Computed values

Crystal  System  Functional  Shortest bond from adsorbate F to surface Ir [angstrom]  Largest change in d(Si–F) from the free to the adsorbed molecule [angstrom]
SiMe3F adsorbed on bare Ir(111)  intact molecule, surface coverage 0.98 nm^-2  r²SCAN+rVV10  2.58  0.024